Computed values

Ba5SbP2 in Fmmm, orthorhombic / HSE / density of states within about 0.4 eV of the Fermi level 0.433 states/eV per atom